Calculated properties

HSE06 run on orthorhombic SrAs (Immm, No. 71), (100) surface plane, film thickness 13.7 Å finished: electron affinity (EA) = 2.5 eV
HSE06+D3 run on monoclinic Mo2S3Te (P2/m, No. 10), two-dimensional (2D) nanosheet, thickness of 3 layers (remark: doubtful) finished: ionisation energy = 5.9 eV